Calculated properties

With harmonic transition-state theory on RPBE//rev-vdW-DF2, we obtain for decomposition of adsorbed CHN(C)CHCHN to adsorbed CHCHN and adsorbed CHNC on Co/Si-terminated CoSi2(110) (remark: the surface itself rearranges; the barrier may be far too high, as the path may not begin at the reactant's lowest pose) a base-10 logarithm of the forward reaction rate constant in s⁻¹ at 200 °C of 8.9, a base-10 logarithm of the forward reaction rate constant in s⁻¹ at 300 °C of 9.7 and a base-10 logarithm of the forward reaction rate constant in s⁻¹ at 400 °C of 10.3.
Calculations on one triplet O2 molecule in Hf2Si2O5N2 in the amorphous state (at one cell's bottleneck, in a ring of 2 Hf, 4 Si, 2 N and 4 O atoms, centred 1.84 Å from the nearest atom of the undisturbed glass, closest contact O to O 2.32 Å, at the transition state) with r2SCAN+rVV10 (remark: a learned potential made the glass; the search can miss sites where the gas takes an electron or reacts; for the intact gas, which may also react with the glass) yield a highest harmonic vibrational wavenumber of the guest in the rigid glass of 1490 1/cm, a 2nd largest harmonic wavenumber of the guest species with the host immobilized of 370 1/cm, an ω_harm of the guest (3rd highest mode, fixed host) of 340 1/cm, a 4th highest harmonic frequency of the guest (host atoms fixed) of 230 1/cm and a 5th highest harmonic frequency of the guest (host atoms fixed) of 220 1/cm.
With rev-vdW-DF2, we obtain for the band of the bend of OH bonded to three Hf (mixed with the antisymmetric Mo-O stretch of O bonded to Hf and Mo; motion of the slab's own bonds; the lower in wavenumber of 2 such; one mode per cell) at the reacting site after the step O-H* + O-MoO2Cl* → (O)2MoO2* + HCl (earlier: MoO2Cl2 binds at O-H and loses Cl as HCl) on hydroxylated monoclinic HfO2(-111) with terminal and bridging OH densities of 2.3 and 2.3 nm⁻² respectively (in-plane cell area of 1.3 nm²) (remark: not checked against measurements; other bonds also changed, which the equation doesn't show; the product may have lower forms; less sure, as it couples to atoms that were held) an infrared intensity I_⊥ (per cell, field perpendicular to the surface plane) of 0.8 km/mol.
Calculations on the vacancy–H complex (V_Ge–H_i) in diamond-cubic germanium (at the measured lattice, charge 0, spin 1/2, about Cs symmetry, nucleus: H with 1 Ge at 1.54 Å, part of the defect, 2.75 Å from the atom with the most spin) with DD-PBE0 on HSE06 geometries (remark: probably depends on the cell's size; sensitive to the k-mesh; rough, as it's sensitive to the k-mesh) yield a ¹H isotropic hyperfine coupling constant of -1.24 MHz and a T(¹H) (A∥ = A_iso + 2T) of 1.75 MHz.
Calculations on the aqueous reduction [TiOCl2(H2O)3] + H⁺ + e⁻ → [TiCl2(OH)(H2O)3] with ωB97M-V/SMD//B3LYP-D4 with 12 explicit outer waters (remark: the method's mean absolute error on like measurements is 0.19 V) yield a standard potential E° vs. SHE of 0.29 V.
With RPBE, we obtain for Ta diffusion along the Σ13 (31-40)[0001] symmetric tilt grain boundary in hcp Ru (remark: the same calculation in r2SCAN missed its lab check) a segregation energy relative to the most stable site in bulk Ru (negative = favourable) of -0.85 eV.
With r²SCAN, we obtain for a Ga substitutional on Hf (GaHf) in hafnium nitride in #225 a QTAIM atomic charge q(Ga) of 1.59 e, an atomic magnetic moment of gallium of 0 Bohr magnetons, a relaxation volume of -2.2 Å3 and a minimum Ga-N distance of 2.19 Å.
With r2SCAN ΔSCF on HSE06 geometries, we obtain for an O atom (bonded to 3 Hf at 2.04 to 2.36 Å; 4.7 Å from the defect's centre; 3.3 Å into the amorphous HfO2 from the other interface) at an O vacancy (charge 0; 4.1 Å into the amorphous HfO2 from the interface) in a stack of amorphous HfO2 on amorphous Al2O3 (remark: atoms' shifts narrowly missed their lab check; one small model of the interface) an O 1s core-electron binding energy shift (ΔCEBE), zeroed at the interior average of the amorphous HfO2 film without the defect of -0.38 eV.
Calculations on Ir(MeCp)(chd) adsorbed on Ir(100) (chd: 1,3-cyclohexadiene) with detailed balance with unit sticking on optB88-vdW//rev-vdW-DF2 (remark: the same calculation in rev-vdW-DF2 missed its lab check on binding energies; an adsorbate's ring lies on the surface, and has nearly left its metal) yield a log10 k_des (s⁻¹) at 200 °C of -28.2, a log10 k_des (s⁻¹) at 300 °C of -19.9 and a log10 k_des (s⁻¹) at 400 °C of -14.1.
With LAK on r2SCAN geometries, we obtain for a Zn atom (bonded to 4 O; 2.54 Å from the defect) at an O vacancy (charge 0; the missing O was bonded to 2 Ga and 1 Zn; nearest metals Ga at 1.2 Å, Ga at 1.6 Å, Zn at 2.5 Å, Ga at 3.1 Å and Ga at 3.3 Å) in gallium zinc oxide (amorphous, 5 Ga per 1 Zn) (remark: such values missed their lab check; a learned potential made the glass) a C_Q(⁶⁷Zn) of 36.6 MHz.
Calculations on a Sn substitutional on Zr (SnZr) in monoclinic zirconia (charge -1, spin 1/2, about C1 symmetry, nucleus: O with 3 Zr at 2.13 to 2.21 Å and 1 Sn at 2.32 Å, 2.32 Å from the atom with the most spin) with PBEsol on HSE06 geometries (remark: this charge is never the stable one) yield a ¹⁷O A_iso of -81.2 MHz, a ¹⁷O dipolar hyperfine coupling T (A∥ = a_iso + 2T) of -10.1 MHz, a ¹⁷O C_Q of -1.26 MHz and a Voronoi atomic spin population ρ of 0.084 electrons.
Calculations on the Ga–Li complex (GaZn–LiZn) in IGZO in #10 (Ga and Zn ordered in rows, charge +1, spin 1/2, about C1 symmetry, nucleus: Ga with 4 O at 1.83 to 1.88 Å, 2.65 Å from the atom with the most spin) with PBEsol on HSE06 geometries yield a C_Q(⁶⁹Ga) of -8.53 MHz and a Voronoi atomic spin population ρ of -0.002 electrons.
Calculations on an Au substitutional on Ga (AuGa) in zinc-blende gallium arsenide in #216 (charge +1, spin 3/2, about C3v symmetry, nucleus: As with 4 Ga at 2.45 to 2.46 Å, 6.21 Å from the atom with the most spin, mean of 3 alike) with r2SCAN on HSE06 geometries (remark: the ground state is unsure; the isotropic part lacks core polarization; in a test radical the isotropic part was over 25% off the all-electron value) yield an isotropic part of the ⁷⁵As hyperfine interaction of 13.1 MHz and a ⁷⁵As anisotropic hyperfine constant b (A∥ = a + 2b) of 4.54 MHz.
With PBEsol, we obtain for amorphous-phase Ta60C15N25 (generated by melt quenching) (remark: a learned potential made the glass) a volumetric mass density of 14.4 g/cc.
With RPBE//rev-vdW-DF2, we obtain for the reaction Rh(cod)(Cp)* → Rh(cod)* + (Cp)* on Rh(111) precovered with 7.6 CO per nm² (1.57 nm² cell, cod: 1,5-cyclooctadiene) (remark: the path may rise further; only an estimate, as no saddle converged; the reactant is unbound in this method, so this means little) an activation energy from the adsorbed reactant of 0.43 eV.
With transition-state theory on rev-vdW-DF2//r2SCAN+rVV10, we obtain for the reaction Si2H6(g) → SiH3* + SiH3* (dissociative adsorption; SiH3 goes to the Sb atom and SiH3 to the Al atom) at two bonded surface atoms (bare Al and bare Sb) on bare AlSb(110) (A = 1.61 nm² per surface cell) (remark: r2SCAN+rVV10 missed its lab check on barriers) a log10(rate/s⁻¹) per free site from the gas at 1 Torr, 400 °C of -4.4, a log10(rate/s⁻¹) per free site from the gas at 1 Torr, 550 °C of -3.2, a log10(rate/s⁻¹) per free site from the gas at 1 Torr, 700 °C of -2.4, a log10 of the surface reaction rate constant in s⁻¹, starting from the adsorbed state, at 400 °C of 2.6, a log10 of the surface reaction rate constant in s⁻¹, starting from the adsorbed state, at 550 °C of 4.5 and a log10 of the surface reaction rate constant in s⁻¹, starting from the adsorbed state, at 700 °C of 5.7.
Calculations on a Zn atom (bonded to 3 O and 1 H; to 4 O without the defect; 1.84 Å from the defect) at an O vacancy holding one H (charge -1; as H on metal; the missing O was bonded to 2 Ga and 2 Zn; nearest metals Ga at 1.7 Å, Zn at 2.1 Å, Ga at 2.3 Å, Zn at 2.4 Å and Zn at 2.8 Å) in amorphous Ga-Zn oxide (Ga:Zn = 1:1) with r²SCAN (remark: such values missed their lab check; a learned potential made the glass; it may ionize in a larger cell; metals trap two of the electrons) yield a C_Q(⁶⁷Zn) of 27.3 MHz and a η (EFG) of 0.53.
Calculations on Si–Sn bond cleavage in SiH2(OH)-SnH3 (a cluster model of SiGeSn) by HF2⁻ in aqueous solution (associative attack at 1 molar etchant, with 3 more water molecules included explicitly) with ωB97M-V/SMD//B3LYP-D4 (remark: this method missed its lab check; rough, as its top isn't a saddle) yield a ΔG‡ at 25 °C (maximum rise in G from the reactants or any prior minimum) of 41.7 kJ mol⁻¹, a base-10 logarithm of the per-bond Eyring rate in s⁻¹ at 25 °C and an etchant concentration of 1 mol L⁻¹ of 5.5 and a base-10 logarithm of the second-order rate constant per bond in L/(mol·s) from the Eyring equation at 25 °C and infinite dilution of 5.5.
With transition-state theory on r2SCAN+rVV10, we obtain for the etch step (*N)SiF3 + HF(g) → *NH + SiF4(g) (HF breaking the last Si-N back bond, with a neighbouring group of the surface as the proton's relay; once the site has reacted with 2 HF) on amorphous Si3N4 substrate covered with NH2 at 4.3 per nm² and NH at 4.3 per nm² (at the Si atom initially coordinated to three F at 1.57, 1.58 and 1.59 Å and one N at 1.68 Å, breaking the 1.68 Å bond, 1.16 nm² supercell) (remark: this method missed its lab check on barriers; a higher saddle may lie on the way; its edge-sharing tetrahedra may be unusually reactive; one patch of a glass that a learned potential made; one site of one small amorphous model; the reference surface relaxed to a lower form; the surface is metastable, as it has a lower form) a log10(r/s⁻¹) for barrier crossing per vacant site from the gas at 1 Torr and 250 °C of 4.7, a log10(r/s⁻¹) for barrier crossing per vacant site from the gas at 1 Torr and 600 °C of 3.5, a log10 k (k in s⁻¹, reaction from the adsorbed state, 25 °C) of 3.2, a log10 k (k in s⁻¹, reaction from the adsorbed state, 250 °C) of 6.9 and a log10 k (k in s⁻¹, reaction from the adsorbed state, 600 °C) of 8.8.
With LAK ΔSCF on r2SCAN geometries, we obtain for an O atom (neighbours Ga at 1.85 Å (which has 4 O), Zn at 1.92 Å (5 O), In at 2.04 Å (5 O); 3.28 Å from the defect) at an O vacancy (charge 0; the missing O was bonded to 1 In, 1 Ga and 2 Zn; nearest metals Ga at 1.6 Å, In at 1.6 Å, Zn at 2.7 Å, Zn at 2.9 Å and Ga at 3.1 Å) in a-In–Ga–Zn–O with cation ratio In:Ga:Zn = 1:1:2 (remark: not checked against measurements; a learned potential made the glass) an O 1s binding energy relative to the average for oxygen in the defect-free film of -0.10 eV.
With HSE06 on r2SCAN geometries, we obtain for an In atom (bonded to 5 O; to 6 O without the defect; 2.64 Å from the defect) at an O vacancy (charge 0; the missing O was bonded to 2 In and 1 Ga; nearest metals Ga at 1.6 Å, In at 1.9 Å, In at 2.6 Å, Ga at 3.1 Å and In at 3.6 Å) in indium gallium oxide (amorphous, 2 In per 1 Ga) (remark: such values missed their lab check, which had only other elements; a learned potential made the glass) a ¹¹⁵In C_Q of 254 MHz.
With r2SCAN with HSE06 band edges, we obtain for interstitial Ni (Ni_i) in magnesium aluminate spinel in #227 (chemical potentials referenced to the elemental phases) (remark: a lower state may be missing; not checked against measurements) a formation energy (E_F = E_g/2) of 4.54 eV and a most stable charge state with the Fermi level at midgap of 2 e.
Calculations on an N atom (bonded to 2 C and Hf; one of 2 alike) of intact adsorbed Hf(NMe2)4 on bare NiSi(010), in the setting Pnma, whose b is the shortest axis (coverage 0.44 per nm²) with r2SCAN+rVV10 (remark: the thin slab distorts; the surface is metastable, as it has a lower form; partly dissociated, with a bond stretched by over 18%) yield a shortest N–C bond of 1.45 Å, a longest N–C bond length of 1.46 Å, a nitrogen–hafnium bond length of 2.05 Å and a height above the topmost non-hydrogen atom of the adsorbate-free surface of 3.4 Å.
Calculations on the reaction MoHCp(CO)3* + O* → MoHCp(CO)2* + CO2* on Mo(110) precovered with 11.4 O per nm² (in-plane cell area 1.75 nm²) with harmonic transition-state theory on RPBE//rev-vdW-DF2 (remark: a bond is so stretched that an adsorbate may be little more than its pieces; it may split as it lands; the layer rearranges into a lower form than its reference; the layer has a lower arrangement that the search missed; the barrier may be far too high, as the path may not begin at the reactant's lowest pose; the layer rearranges into a higher form than its reference, and a lower one may exist; may be too fast, as any rise to the separated fragments isn't counted) yield a lg(k_f/s⁻¹) at 200 °C, site-normalised, unit coverages of -16.7, a lg(k_f/s⁻¹) at 300 °C, site-normalised, unit coverages of -11.5 and a lg(k_f/s⁻¹) at 400 °C, site-normalised, unit coverages of -7.8.
Calculations on polar orthorhombic (Pca21) HfO2 with Sc on 6.25% of the cation sites and compensating vacancies on 1.56% of the O sites (clamped to the polar phase's (111) plane at +1% biaxial strain, in its own lowest orientation, one quasi-random Hf30Sc2O63 cell) with r2SCAN+rVV10 yield an average Bader charge of Sc of 2.12 e, an average Bader charge of Hf of 2.73 e and an average Bader charge of O of -1.37 e.
Calculations on an In atom (bonded to 5 O; 3.92 Å from the defect) at an O vacancy with one H 2.2 Å away (charge -1; as H on metal; the missing O was bonded to 2 In and 1 Zn; the metals nearest to the vacant site are In at 1.6 Å, In at 1.8 Å, Zn at 2.3 Å, In at 3.2 Å and In at 3.3 Å) in indium zinc oxide (amorphous, 1 In per 1 Zn) with r²SCAN (remark: such values missed their lab check, which had only other elements; a learned potential made the glass; the structure isn't a minimum in HSE06; it may ionize in a larger cell; metals trap two of the electrons, and in HSE06 such forms are almost never as stable as charge +1) yield a ¹¹⁵In C_Q of -201 MHz and a η (EFG) of 0.16.
Calculations on a C atom (in C8H10O2Ru; bonded to 3 H and C; one of 2 alike) of the adsorbed product of the step Ru(dmbd)(CO)3 → Ru(dmbd)(CO)2* + CO* (dmbd = 2,3-dimethylbutadiene) on Pt(111) with a quarter monolayer of O adsorbed at fcc hollows in a (2×2) pattern (θ = 0.94 nm⁻²) with PBEsol ΔSCF on r2SCAN+rVV10 geometries (remark: not checked against measurements; the program warned about the relaxation's electronic state; the product may have lower forms) yield a core-level C 1s binding-energy shift (relative to C bonded to 3 H and C in gaseous Ru(dmbd)(CO)3, after adding the adsorbate-free surface's work function) of -0.65 eV.
With r2SCAN on HSE06 geometries, we obtain for the Ga–Li complex (GaAl–LiAl) in wurtzite aluminum nitride in #186 (charge -1, spin 1/2, about Cs symmetry, nucleus: Al with 4 N at 1.87 to 1.91 Å, 1.88 Å from the atom with the most spin, mean of 2 alike) a ²⁷Al nuclear quadrupole coupling constant (NQCC) of 5.23 MHz and a Voronoi atomic spin population ρ of -0.004 electrons.
With PBEsol on HSE06 geometries, we obtain for Cl on O's site next to Cl on O's site in α-Al2O3 in R-3c (charge +1, spin 1/2, about C1 symmetry, nucleus: O with 4 Al at 1.80 to 2.01 Å, 1.8 Å from the atom with the most spin) (remark: this charge is never the stable one) a ¹⁷O A_iso of -66.3 MHz, a ¹⁷O dipolar hyperfine coupling T (A∥ = a_iso + 2T) of -4.86 MHz and a Voronoi atomic spin population ρ of 0.038 electrons.
Calculations on Sc on Si's site at the Si core of the Frank partial of vacancy type in SiC in P63mc (4H polytype, Burgers vector 1/4[0001], line along ⟨11-20⟩, fault plane (0001), lowest core structure found, one defect per 12.3 Å of line) with HSE06 on r2SCAN geometries (remark: the same calculation in r2SCAN missed its lab check in Si; the clean core has a lower form, which was corrected for) yield a defect–dislocation binding energy at midgap E_F, q = 0 at the core and q = -1 in the bulk, positive for attraction of 2.40 eV, a binding energy to the dislocation in charge state 0 (positive = attractive) of 3.52 eV and a binding energy to the dislocation in charge state -1 (positive = attractive) of 2.12 eV.
Calculations on an O atom (neighbours Zn at 1.94 Å (which has 4 O), Zn at 1.94 Å (4 O), In at 2.14 Å (6 O); 3.61 Å from the defect) at an O vacancy (charge 0; the missing O was bonded to 1 In and 3 Zn; nearest metals In at 1.8 Å, Zn at 1.9 Å, Zn at 2.1 Å, Zn at 2.7 Å and Zn at 3.7 Å) in amorphous In-Ga-Zn oxide (In:Ga:Zn = 5:1:6) (1 eV broadening, energy scale calibrated to ZnO's measured peak) with LAK with a full core hole on r2SCAN geometries (remark: such values missed their lab check; a learned potential made the glass) yield an oxygen K-edge photoabsorption onset (defined by σ reaching 0.25 Mb) of 531.42 eV, an absorption-weighted mean photon energy ⟨E⟩ at the O K edge from 528 to 548 eV of 538.26 eV, a X-ray absorption peak energy E_p (O K edge, 1st of 4 peaks) of 533.9 eV, an energy of the 2nd of 4 peaks in the O K-edge XANES of 537.5 eV, a hν at O K-edge XAS peak 3 of 4 of 542.9 eV and a 4th peak energy in O K-XANES (of 4 peaks) of 545.3 eV.
Calculations on a surface In atom (bonded to 5 O; 1.5 Å below the adsorbate-free surface's top heavy atom) beside the adsorbed product of the step O-H* + GaEt3 → O-GaEt2* + C2H6 on hydroxylated bixbyite In2O3(111), with 3.4 bridging OH per nm² (coverage 0.56 per nm²) with PBEsol ΔSCF on r2SCAN+rVV10 geometries (remark: its lab check passed, but had no case like this; its calibration, in a metal, may not carry over; the product may have lower forms) yield an In 3d5/2 core ionization energy (relative to the vacuum level of the surface with no adsorbate, calibrated using one experimental peak) of 448.67 eV.